Computed values

r2SCAN meta-GGA run on Tl₄NaBr₃I₂ (space group C2/m) finished: density = 5.819 g/cm³, mean NN distance = 3.156 Å, unit-cell edge length a = 16.86 Å, b = 4.645 Å, c-axis lattice parameter = 11.84 Å, ∠(a, c) of the conventional cell = 124.8 °
vdW-DF3-opt2 run on K₂SrS₂ (space group P-3m1) finished: calculated band gap Eg = 2.48 eV